Computed values

otherwise hydrogen-covered germanium (001)-(2×1) surface, reaction Si2H5* + H* → SiH2* + SiH4(g) (elimination from an adsorbed fragment; the group's SiH3 leaves with the other site's H, and its Si atom bonds to that site) at the two atoms of one dimer (Ge-Si2H5 and Ge-H), in-plane supercell area 2.56 nm²
functional: HSE06-D3(BJ)//r²SCAN+rVV10
remark: not checked against measurements; a lower path may exist; a spin crossing wasn't calculated
forward reaction barrier, E_a,fwd: 2.29 eV
energy barrier of the reverse surface reaction, from adsorbed products: 1.31 eV